Calculated properties

r²SCAN predicts that RuB3 (space group P-3) (no spin) has a density of 6.40 g cm⁻³, an E_coh of 6.33 eV/atom and a Fermi-level density of states of 0.257 per eV per atom. r²SCAN predicts that Cr₂Nb₁₃O₁₅ (space group #12) (remark: the magnetic order is undecided) has a net spin moment of 0.00 Bohr magnetons per atom. r²SCAN gives BaMn₂N₂ (space group #11) a net spin moment of 0.00 Bohr magnetons per atom. r²SCAN+rVV10 gives Cu2Mo2S5 (space group P-1) a V/N of 17.1 Å^3/atom. HSE06+D3 gives FeReF7 (space group C2/c) a net spin moment of 0.00 Bohr magnetons per atom. r²SCAN+U predicts that NiMoO₃ (space group #5) has a net spin moment of 0.00 Bohr magnetons per atom. r²SCAN+U predicts that CuVF₃ (space group #216) has a density of 4.00 g cm⁻³, a ΔE vs. competing phases of 309 meV/atom and a Fermi-level density of states of 0.22 per eV per atom. r²SCAN gives corundum-type titanium(III) oxide (space group #167) a modulus of rigidity (G) of 96.7 GPa and a Young's modulus of elasticity of 255 GPa. Measurements on Ti2O3 (R-3c) find a shear modulus of 93.92 GPa (α-Al2O3 type, 300 K, Hill average of single-crystal constants, ultrasonic pulse). r²SCAN predicts that ZnGeO₂ (space group #1) has a density of 5.72 g cm⁻³, a ΔE vs. competing phases of 94 meV/atom and an E_coh of 4.20 eV/atom. r²SCAN+rVV10 predicts that SnOS (space group #14) has a V/N of 17.8 Å^3/atom. r²SCAN predicts that Y₂MgO₄ (space group #194) has a V/N of 13.0 Å^3/atom. r²SCAN gives the Ta₁₂W₁₂Os₅Au₃(312) surface (space group #204) a surface energy of 3.12 J m⁻². r²SCAN predicts that Ba₂CuO₂(BO₃) (space group #4) has a net spin moment of 0.00 Bohr magnetons per atom. r²SCAN+U gives MnTcO₃ (space group #15) a modulus of rigidity (G) of 61 GPa and a Young's modulus of elasticity of 163 GPa. GGA-PBEsol gives Li₂GaGe (space group #164) a calculated band gap of 0.00 eV. r²SCAN predicts that PdPt₉ (space group #83) has a density of 20.28 g cm⁻³, a ΔE vs. competing phases of 3 meV/atom, an E_coh of 5.53 eV/atom and a Fermi-level density of states of 1.66 per eV per atom. r²SCAN+rVV10 predicts that La2Zn3P4 (space group P63/mmc) has a density of 5.05 g cm⁻³, a ΔE vs. competing phases of 20 meV/atom and an E_coh of 4.05 eV/atom. r²SCAN+U gives La₂NiInO₆ (space group #11) a largest site-resolved magnetic moment of 0.98 μ_B, a spontaneous magnetization of 0.00 T and a FM stabilisation energy against the most favourable competing order of -11 meV per magnetic atom. r²SCAN+rVV10 predicts that Ga₂SbAs₃ (space group #156) has a formation enthalpy of -0.28 eV/atom. r²SCAN+U predicts that Ni₂WO₅ (space group #14) has a formation enthalpy of -1.68 eV/atom. r²SCAN with spin-orbit coupling predicts that Hf2SeBr2 (space group P63/mmc) has a r2SCAN+SOC band gap of 0.17 eV. r²SCAN predicts that half-Heusler HfPtGe (space group #216) has a net spin moment of 0.00 Bohr magnetons per atom. QSGW with the vertex predicts that Tl₂MgSnTe₄ (space group #121) has a vertex-corrected QSGW band gap of 1.32 eV and an Eg^dir (QSGW + vertex) of 1.36 eV. r²SCAN gives Ta₂Ni₈Cu₂Zn₅Al₃ (space group #187) a bulk elastic modulus of 159 GPa.